Simulation summary

H-treated OSi2≡Si dangling bond near the interface of the Hf$_{0.5}$Zr$_{0.5}$O$_2$/SiO$_2$ bilayer on Si(001), 0.6 Å deep in Si, interface 1, top SiO$_2$/Si(001) interface; HISS (remark: one site in one model; a lower structure may be missing; the same calculation in HSE06 missed its lab check); passivation energy E$_{pass}$ vs. molecular H$_2$ (E$_F$ = E$_v$ + E$_g$/2 of Si, exothermic if negative) -1.33 eV
anatase TiO$_2$ co-doped with 1 Y and 1 V on Ti sites per 16 formula units, lowest-energy configuration found, zero stress, space group P1, axes of the ideal anatase cell with a ≤ b; DFT (LDA) (remark: not checked against measurements; the cell is polar, so this may be a frozen ferroelectric's response; includes local shifts around the defects); ionic polarization calculated from formal charges 6.5 μC/cm²
zincblende gallium arsenide, Hf incorporated on the Ga sublattice (Hf$_\text{Ga}$), ground-state configuration in each charge state; DFT-HSE06; elastic dipole P at charge +1, Fermi level at the valence band maximum, with P$_{ij}$ = P δ$_{ij}$ (positive for expansion of the host) 6.1 eV
β-gallium oxide (space group C2/m, no. 12), Be incorporated on the Ga sublattice (Be$_\text{Ga}$), charge +1, spin 1, on the Ga site with 4 O at a mean 1.84 Å, about C1 symmetry, nucleus: Be with 4 O at 1.59 to 1.79 Å, part of the defect, 1.79 Å from the atom with the most spin; DFT-HSE06 (remark: a lower, rearranged state exists); l = 1 component of the spin population in the atom's PAW sphere -0.013 electrons
alpha-alumina, La–C defect pair (La$_\text{Al}$–C$_\text{Al}$), charge 0, spin 1/2, about C1 symmetry, nucleus: O with 1 C at 1.34 Å, 2 Al at 1.90 to 2.10 Å and 1 La at 2.19 Å, 1.34 Å from the atom with the most spin; PBEsol on HSE06 geometries; a$_{iso}$(¹⁷O) -34.5 MHz; ¹⁷O anisotropic HFCC A$_{aniso}$ (A∥ = A$_{iso}$ + 2A_aniso) -13.5 MHz; quadrupolar coupling constant χ of oxygen-17 -7.92 MHz; spin-up minus spin-down electron count in the atom's Voronoi cell 0.076 electrons
Ru(dmpd)2 adsorbed on Ru(10-11), dmpd: 2,4-dimethylpentadienyl; detailed balance with unit sticking on r²SCAN+rVV10//rev-vdW-DF2 (remark: the same calculation in rev-vdW-DF2 missed its lab check on binding energies); log10(k$_{des}$/s⁻¹) at 200 °C -7.4; log10(k$_{des}$/s⁻¹) at 300 °C -3.0; log10(k$_{des}$/s⁻¹) at 400 °C 0.0
aqueous-phase reaction of Al(OH)2(OAlCl2(H2O))(H2O) with H2O to give AlCl2(OH)(H2O) and Al(OH)3(H2O), un-ionized molecules at 1 M in pure water, without explicit solvation; PBE0-D3(BJ)/SMD//B3LYP-D4 (remark: checked against only a few measurements); change in Gibbs energy on reaction at 25 °C 44.5 kJ/mol
B interstitial near the SiO$_2$/Si$_3$N$_4$ interface, 1.1 Å into the amorphous Si3N4 from interface 2, bonded to 1 N + 2 O at charge +3, bonded to 1 N + 1 O + 1 Si at charge -1; HISS (remark: one site in one model; a metastable level in HSE06; includes a wider rearrangement of the stack; its rebonding leaves an atom further out short of a bond; the defect moves or rebonds away from this site; the same calculation in HSE06 missed its lab check); thermodynamic transition level ε(+3/+2) relative to the valence band maximum of amorphous Si$_3$N$_4$ 2.25 eV
amorphous ternary oxide containing gallium and zinc in a mole ratio of 1 to 5, O atom (neighbours Zn at 1.95 Å (which has 4 O), Zn at 1.96 Å (4 O), Zn at 2.00 Å (4 O), Ga at 2.11 Å (5 O)), defect-free quenched configuration #3; LAK ΔSCF on r²SCAN geometries (remark: not checked against measurements; a learned potential made the glass); oxygen 1s core-level binding energy minus its mean value in the film without defects 0.15 eV
amorphous ternary oxide containing gallium and zinc in a mole ratio of 2 to 1, Ga atom (bonded to 4 O; 3.87 Å from the defect) at interstitial H (charge +1; as a hydroxyl; nearest metals Ga at 2.4 Å, Zn at 2.5 Å, Zn at 2.6 Å, Ga at 2.8 Å and Ga at 3.1 Å); DFT-r2SCAN (remark: such values missed their lab check; a learned potential made the glass); ⁷¹Ga quadrupolar coupling constant C_Q 23.4 MHz; η (EFG) 0.87
an adatom of K on free-standing monolayer PdSe2 (pentagonal); DFT-HSE06 (remark: such sites, shapes and spins missed their lab check); total magnetic moment (spin only) in charge state +1 0.0 Bohr magnetons; separation between the K atom and its closest neighbour, Se, for q = +1 3.34 Å; vertical height of K above the outermost atomic layer of the monolayer, charge state +1 2.08 Å; net atomic charge of K from Bader analysis, charge state +1 0.90 e; total magnetic moment (spin only) in charge state 0 1 Bohr magnetons; separation between the K atom and its closest neighbour, Se, for q = 0 3.17 Å
bilayer of PtSSe (S-Pt-Se from the bottom) sliding from AbC AbC to AbC BcA stacking, stacking order: bottom → top, anions: uppercase; DFT (LDA) (remark: not checked against measurements); maximum interlayer shear stress for sliding out of AbC AbC stacking 2246 MPa
ordered In$_{0.25}$Al$_{0.75}$As (space group P$\bar{4}$3m, no. 215), Si incorporated on the As sublattice (Si$_\text{As}$), ordered structure, atoms exchanged with the bulk elements; DFT-HSE06 (remark: not checked against measurements); formation energy with the Fermi level at midgap 1.72 eV; thermodynamically stable charge state at E$_F$ = E$_{VBM}$ + E$_g$/2 -1 e; E$_f$(q = -1, E$_F$ = E$_{VBM}$) 2.79 eV
CdTe (space group F-43m), in tension along [211], other stresses relaxed; DFT-r2SCAN; transverse strain perpendicular to the loading direction and to [01$\bar{1}$] at 15% tensile strain -4.3 %; transverse strain perpendicular to the loading direction and to [01$\bar{1}$] at 17.5% tensile strain -5.1 %; transverse strain perpendicular to the loading direction and to [01$\bar{1}$] at 19% tensile strain -5.4 %; transverse strain perpendicular to the loading direction and to [01$\bar{1}$] at 20% tensile strain -5.7 %; transverse strain perpendicular to the loading direction and to [01$\bar{1}$] at 21.2% tensile strain -5.9 %; transverse strain perpendicular to the loading direction and to [01$\bar{1}$] at 22.5% tensile strain -6.0 %
Cl-terminated Si(111) with one Cl per top-layer Si atom, etch step (*Si)2SiCl2 + Cl(g) → (*Si)SiCl3 + *Si• (Cl• breaking the Si-Si back bond; once the site has reacted with 1 Cl2), lateral cell area of 1.15 nm²; RPBE//r²SCAN+rVV10 (remark: r2SCAN+rVV10 missed its lab check on barriers; an adsorbed atom starts beneath the surface; includes the strain of a crowded layer; its electronic state is in doubt; other bonds change too; semilocal DFT tends to lower or remove radicals' barriers); E$_a$,rev 2.58 eV
slab of Si$_{0.5}$Ge$_{0.5}$(100)-(2×1) with each dimer atom capped by a single H and HCl subsequently added at an areal density of 3.3 nm⁻², recoil ejection of Cl from the surface, outward normal impulse on an outermost chlorine atom bound to 1 surface silicon atom, 1.22 nm² simulation cell at 0 K; r²SCAN+rVV10 on r²SCAN geometries (remark: not checked against measurements); neutral Cl removal energy at frozen geometry 4.52 eV
tetragonal strontium titanate (space group I4/mcm, no. 140), Au incorporated on the Ti sublattice (Au$_\text{Ti}$), charge -2, spin 1/2, about C1 symmetry, nucleus: Ti with 6 O at 1.81 to 2.03 Å, 3.92 Å from the atom with the most spin; PBEsol on HSE06 geometries (remark: hardly checked against measurements for such a metal; this charge is never the stable one; some of the distortion may be the host's own); isotropic part of the ⁴⁷Ti hyperfine tensor -7.98 MHz; axial component of the ⁴⁷Ti hyperfine tensor, (A∥ − a$_{iso}$)/2 -1.40 MHz
a free-standing (100) film of 6 cation layers cut from antipolar orthorhombic (Pbca) HfO2, indexed on a 10.0 × 5.2 × 5.0 Å cell, at -3% biaxial strain, bare; HSE06 on r²SCAN+rVV10 geometries (remark: not checked against measurements; it may have no barrier to the lower form; only metastable); unsigned vacuum potential jump ΔV$_{vac}$ between opposite faces 0.06 eV
BN (space group F-43m), C on N's site, net spin 1 μB at charge 0 and 0 μB at charge -1; DFT-r2SCAN; mass-weighted lattice relaxation ΔQ between the 0 and -1 charge states 0.49 amu^½ Å; maximum ionic displacement between the 0 and -1 charge states 0.08 Å
niobium phosphide (NbP) (space group I4$_1$md, no. 109), free-standing [100] nanowire (d = 1.71 nm), 48 atoms per unit cell, composition Nb$_{24}$P$_{24}$; PBEsol on rescaled r²SCAN geometries (remark: another spin state competes); maximum magnetic moment per atomic site 0.40 Bohr magnetons; min. on-site moment μ$_{min}$ (negative if antiparallel to μ$_{max}$) -0.13 Bohr magnetons; sum of local magnetic moments per 48-atom cell 1.27 Bohr magnetons
Si(001)/SiO$_2$/HfO$_2$ stack, O vacancy (charge 0; 4.5 Å into the amorphous HfO2 from the SiO2/HfO2 interface nearest the channel's upper face; nearest its centre are Hf at 1.8 Å, Hf at 1.9 Å and O at 2.2 Å) in a stack; PBEsol on HSE06 geometries (remark: atoms' shifts narrowly missed their lab check; one small model of the interface); initial-state contribution to the defect-induced O 1s binding-energy shift ΔE$_B$ of an individual atom 2.8 Å from the defect center (algebraically higher of 2 distinct shifts at that distance) 0.03 eV; O 1s ΔBE due to the defect (initial state, single atom, r = 2.9 Å from the defect centre) 0.08 eV; O 1s ΔBE due to the defect (initial state, single atom, r = 3.1 Å from the defect centre) 0.05 eV; O 1s ΔBE due to the defect (initial state, single atom, r = 3.2 Å from the defect centre) -0.17 eV; O 1s ΔBE due to the defect (initial state, single atom, r = 3.6 Å from the defect centre) -0.03 eV; O 1s ΔBE due to the defect (initial state, single atom, r = 3.7 Å from the defect centre) -0.22 eV
HfF$_4$ on Si-terminated HfSi(210) (b < c < a setting); r²SCAN+rVV10//rev-vdW-DF2 (remark: the same calculation in rev-vdW-DF2 missed its lab check); E$_{ad}$ (negative = bound) -2.70 eV; formation energy (reference species: Hf(s), HF(g), H$_2$(g)) -9.31 eV
CH$_2$CN(ads) on RuAl(110) with Al/Ru termination; optB88-vdW//rev-vdW-DF2 (remark: the same calculation in rev-vdW-DF2 missed its lab check); E$_f$ [CH$_4$(g)/NH$_3$(g)/H$_2$(g) reference] 2.33 eV
diffusion of the Si self-interstitial along the coincidence interface of Si-terminated CoSi2(111) with bcc Ta(110), matched at 5:8 surface cells, rotated by 24.7°, Ta strained by 0.5% and -1.5%; DFT-PBEsol (remark: the same calculation in r2SCAN missed its lab check; an idealized interface; metastable, as the host can rebuild around the defect; the defect's lowest form includes an antisite, and might come apart); segregation energy referenced to the identical defect in bulk CoSi$_2$ (negative values favor segregation) -0.20 eV
wurtzite ZnO (space group P63mc), Si on Zn's site next to Sn on Zn's site, charge +2, Cs symmetry, local vibrational mode: the 2nd highest of 6; DFT-r2SCAN (remark: its lab check passed, but had no case like this); harmonic frequency 849 1/cm; harmonic frequency with the defect's ²⁸Si replaced by ³⁰Si 837 1/cm
substrate-free ZrO$_2$ film 6 cation layers thick, cut parallel to the (101) plane of the tetragonal P42/nmc crystal, indexed using lattice constants 3.6 × 3.6 × 5.2 Å, uncoated, 1 V_O and 2 Zr-site Ga per lateral cell of 45 Å², dopants confined to the second cation plane from the top; r²SCAN+rVV10 (remark: this method missed its lab check; the doped film is only metastable with the dopants in the middle); Ga segregation energy from the middle of the slab, negative values favourable -0.405 eV per Ga
reconstructed amorphous InGaZnO$_4$ with OH, then OH replaced by Cl at 5.2 per nm², recoil ejection of GaCl from the surface, kick along the outward normal to the group GaCl as a whole with ligands that it shared with its neighbours, which has 3 Ga-O and 1 Cl-In bonds to the surface and whose Ga lies 3.27 Å below the highest atom, 1.16 nm² cell at 0 K, one trajectory after a recoil of 15.49 eV; r²SCAN molecular dynamics (remark: a learned potential made the glass); mag. moment on the GaCl (atomic spheres, 97.3 fs) 0.51 Bohr magnetons; mag. moment on the GaCl (atomic spheres, 119.8 fs) 0.39 Bohr magnetons; mag. moment on the GaCl (atomic spheres, 145.3 fs) 0.19 Bohr magnetons; mag. moment on the GaCl (atomic spheres, 172.3 fs) 0.03 Bohr magnetons; mag. moment on the GaCl (atomic spheres, 199.3 fs) 0.00 Bohr magnetons
fluorinated rutile SnO2(110), with 9.3 F per nm², reaction Sn(C2H5)2* + F* + Zn(C2H5)2(g) → Sn(C2H5)3* + ZnF(C2H5)(g) at a top Sn atom (originally bonded to 5 O and 1 F), 1.29 nm² cell; r²SCAN+rVV10 (remark: not checked against measurements; a state may be metastable; sensitive to the slab's thickness); reaction energy of the ligand's uptake 0.47 eV
alpha-quartz SiO2 (space group P3221), C on O's site next to a vacancy of O, net spin 0 μB at charge +2 and 1 μB at charge +1; DFT-HSE06 (remark: an unsure charge correction; such barriers missed their lab check, and real ones can be far lower); hole capture barrier E$_b$ (classical, CCD, initial charge state q = +1) 0.00 eV; Marcus barrier for valence-band hole capture by the +1 charge state 0.00 eV
titanium nitride (TiN) (space group Fm$\bar{3}$m, no. 225), ordered alloy with silicon at a site fraction x = 1/8 on the titanium sublattice, neutral Ti7SiN8 cell of symmetry Fm-3m, in tension along [100], other stresses relaxed; RPBE (remark: not checked against measurements; earlier instabilities weren't tested; the pure host has one before its peak); ideal tensile strength (first maximum of the true stress) 26.3 GPa; nominal tensile strain at the stress maximum 10.6 %; relative change in ideal tensile strength (ITS) compared with the undoped material -7.1 %
Ag replacing Al at the (211) twin in θ CuAl$_2$, substitutional at the most open Al site, one solute per 0.74 nm²; DFT-r2SCAN (remark: not checked against measurements); E$_{seg}$ relative to a substitutional site in bulk CuAl$_2$ (negative if bound) -0.29 eV
acid dissociation [Ce(C$_2$H$_6$O$_7$P$_2$)(OH)(H$_2$O)$_5$]⁺(aq) ⇌ [Ce(C$_2$H$_5$O$_7$P$_2$)(OH)(H$_2$O)$_4$](aq) + H$_2$O + H⁺(aq), ligand, in any protonation state: 1-hydroxyethane-1,1-diphosphonate; LC-ωPBE-D3(BJ)/SMD//B3LYP-D4 with no outer waters and a literature proton hydration energy (remark: the same calculation in ωB97M-V/SMD missed its lab check; the method's mean absolute error on like measurements is 4.1 log units); ionisation constant pKa at 25 °C 3.0